First-principles data

Task: estimate the HSE06 on r2SCAN geometries result for an In atom (bonded to 6 O at 2.04 to 2.45 Å) in am-InGaZnO4 (undefected host, quenched structure no. 4) (remark: such values missed their lab check, which had only other elements; a learned potential made the glass).
Answer: quadrupole coupling constant C_Q of ¹¹⁵In 78 MHz